Computed values

[HISS] wurtzite zinc oxide, O vacancy (V_{O}), total spin moment of 1 μB in the +1 charge state and 0 μB in the 0 charge state (remark: one charge is never the lowest (negative U); such barriers missed their lab check, and real ones can be far lower): Marcus-theory energy barrier to electron capture, initial charge +1 = 0.00 eV, classical hole trapping barrier from configuration-coordinate potential energy curves, defect charge 0 before capture = 0.14 eV, Marcus hole-capture barrier, q = 0 = 0.12 eV
[DD-r²SCAN] quartz (silica) (P3221), Ir substituting for Si (Ir_{Si}), total spin moment of 2 μB in the -1 charge state and 1 μB in the -2 charge state (remark: such barriers missed their lab check, and real ones can be far lower): Marcus-theory energy barrier to electron capture, initial charge -1 = 0.27 eV
[DFT-HSE06] monoclinic hafnium oxide, H–F complex (H_{i}–F_{i}), overall spin moment 1 μB when the defect charge is -1, 0 μB when it is -2, metastable arrangement when it is -1 (remark: one charge is never the lowest (negative U); the pair isn't bound at some charges; the host also self-traps holes; such barriers missed their lab check, and real ones can be far lower): Marcus hole-capture barrier, q = -2 = 0.11 eV
[DFT-r2SCAN] HZO (Pc), Co substituting for Hf (Co_{Hf}), overall spin moment 4 μB when the defect charge is +1, 5 μB when it is 0, metastable arrangement when it is +1 (remark: the same atoms are lower as another defect; may be a broken-symmetry spin state; a lower electronic state was found; the spin is unsure; the host also self-traps holes; from an extrapolated curve; such barriers missed their lab check, and real ones can be far lower): Marcus hole-capture barrier, q = 0 = 0.11 eV